First-principles data

zinc-blende GaAs [F-43m], interstitial Mn, charge +2, 5 unpaired electrons, no free-carrier scattering, 1e20 defects/cm³ | HSE06 (partly with r²SCAN force constants) + T-matrix and Boltzmann transport (remark: the same calculation in r2SCAN missed its lab check on dopants that give free carriers; the defect's scattering is probably a little low; leaves out scattering by the defect's spin or reorientation) | lattice thermal conductivity at 200 K: 45.4 W/(m K) | lattice thermal conductivity at 400 K: 24.5 W/(m K) | lattice thermal conductivity at 600 K: 16.7 W/(m K)
4H-silicon carbide, Pd_Si defect, 4H phase, 1×10²⁰ cm⁻³ defects on Si h sites, charge state +2, without free-carrier scattering, orientationally averaged | HSE06 (partly with r²SCAN force constants) + T-matrix and Boltzmann transport (remark: the same calculation in r2SCAN missed its lab check on dopants that give free carriers; the defect's scattering is probably a little low; from a small supercell, whose images affect the defect strongly) | lattice thermal conductivity at 200 K: 255 W/(m K) | lattice thermal conductivity at 400 K: 130 W/(m K) | lattice thermal conductivity at 600 K: 92.1 W/(m K)
diamond cubic Si [Fd-3m], interstitial Co, charge +1, 2 unpaired electrons, no free-carrier scattering, 1e20 defects/cm³ | HSE06 (partly with r²SCAN force constants) + T-matrix and Boltzmann transport (remark: the same calculation in r2SCAN missed its lab check on dopants that give free carriers; leaves out scattering by the defect's spin or reorientation) | lattice thermal conductivity at 200 K: 141 W/(m K) | lattice thermal conductivity at 400 K: 73.1 W/(m K) | lattice thermal conductivity at 600 K: 50.4 W/(m K)